Calculated properties

Task: estimate the r2SCAN+rVV10 result for an isolated slab with 5 metal-atom layers built from bulk P21/c Hf0.5Zr0.5O2 in the (-111) orientation (Hf and Zr in alternate planes, with 5 H2O taken up on each face per 44 Å² cell) (remark: not checked against measurements; some molecules are loosely bound and turn easily; sensitive to the arrangement of H).
Answer: relative change in interlayer spacing from the bulk value for cation layers 1 and 2 (layer 1 at the face with the higher vacuum level) -0.1 %, relative change in interlayer spacing from the bulk value for cation layers 2 and 3 (layer 1 at the face with the higher vacuum level) 0.2 %, relative change in interlayer spacing from the bulk value for cation layers 3 and 4 (layer 1 at the face with the higher vacuum level) 0.3 % and relative change in interlayer spacing from the bulk value for cation layers 4 and 5 (layer 1 at the face with the higher vacuum level) 0.0 %

Task: estimate the r2SCAN+rVV10 result for an isolated slab with 5 metal-atom layers built from bulk P21/c ZrO2 in the (-111) orientation (at -3% biaxial strain, bare) (remark: this method missed its lab check).
Answer: percentage change from bulk in the separation of cation layers 1 and 2 (labelled from the surface inwards, mean of upper and lower faces) 0.2 % and percentage change from bulk in the separation of cation layers 2 and 3 (labelled from the surface inwards, mean of upper and lower faces) 0.1 %

Q: What does r2SCAN+rVV10 give for a (10-10)-cut slab of B4 (wurtzite, P63mc) AlN with 6 cationic layers and vacuum on both sides (2×1 cell, with 2 NH3 taken up on each face per 31 Å² cell) (remark: not checked against measurements)?
A: The percentage change from bulk in the separation of cation layers 1 and 2 (labelled from the surface inwards, mean of upper and lower faces) is 0.4 %, the percentage change from bulk in the separation of cation layers 2 and 3 (labelled from the surface inwards, mean of upper and lower faces) is 0.1 % and the percentage change from bulk in the separation of cation layers 3 and 4 (labelled from the surface inwards, mean of upper and lower faces) is 0.0 %.

Q: What does r2SCAN+rVV10 give for an unsupported 8-cation-layer (110) slab cleaved from ferroelectric o-HfO2 (Pca21) (polar axis c, with 4 H2O taken up on each face per 36 Å² cell) (remark: not checked against measurements)?
A: The percentage change from bulk in the separation of cation layers 1 and 2 (labelled from the surface inwards, mean of upper and lower faces) is 1.4 %, the percentage change from bulk in the separation of cation layers 2 and 3 (labelled from the surface inwards, mean of upper and lower faces) is -1.1 %, the percentage change from bulk in the separation of cation layers 3 and 4 (labelled from the surface inwards, mean of upper and lower faces) is 1.3 % and the percentage change from bulk in the separation of cation layers 4 and 5 (labelled from the surface inwards, mean of upper and lower faces) is -0.7 %.

Q: What does r2SCAN+rVV10 give for a β-Ga2O3 film (C2/m phase, (-201) orientation, free-standing, 6 cation layers) (indexed on a 12.2 × 3.0 × 5.8 Å cell, 2×1 cell, with 6 H2O taken up on each face per 45 Å² cell) (remark: not checked against measurements)?
A: The percentage change from bulk in the separation of cation layers 1 and 2 (labelled from the surface inwards, mean of upper and lower faces) is -0.6 %, the percentage change from bulk in the separation of cation layers 2 and 3 (labelled from the surface inwards, mean of upper and lower faces) is 0.7 % and the percentage change from bulk in the separation of cation layers 3 and 4 (labelled from the surface inwards, mean of upper and lower faces) is 0.0 %.

Q: What does r2SCAN+rVV10 give for the 8-cation-layer unsupported (100) slab of anatase TiO2 (space group I41/amd) (2×1 cell, with 4 × (O replaced by NH) on each face per 72 Å² cell) (remark: not checked against measurements)?
A: The percentage change from bulk in the separation of cation layers 1 and 2 (labelled from the surface inwards, mean of upper and lower faces) is -9.7 %, the percentage change from bulk in the separation of cation layers 2 and 3 (labelled from the surface inwards, mean of upper and lower faces) is 5.9 %, the percentage change from bulk in the separation of cation layers 3 and 4 (labelled from the surface inwards, mean of upper and lower faces) is -3.6 % and the percentage change from bulk in the separation of cation layers 4 and 5 (labelled from the surface inwards, mean of upper and lower faces) is 3.7 %.

Task: estimate the r2SCAN+rVV10 result for the 6-cation-layer α-Al2O3(11-20) slab (corundum, R-3c) in vacuum (indexed on a 4.8 × 4.8 × 13.0 Å cell, with 4 H2O taken up on each face per 36 Å² cell) (remark: not checked against measurements; some molecules are loosely bound and turn easily; sensitive to the arrangement of H).
Answer: relative change in interlayer spacing from the bulk value for cation layers 1 and 2 (layer 1 at the face with the higher vacuum level) 0.2 %, relative change in interlayer spacing from the bulk value for cation layers 2 and 3 (layer 1 at the face with the higher vacuum level) 0.0 %, relative change in interlayer spacing from the bulk value for cation layers 3 and 4 (layer 1 at the face with the higher vacuum level) 0.0 %, relative change in interlayer spacing from the bulk value for cation layers 4 and 5 (layer 1 at the face with the higher vacuum level) 0.0 % and relative change in interlayer spacing from the bulk value for cation layers 5 and 6 (layer 1 at the face with the higher vacuum level) 0.3 %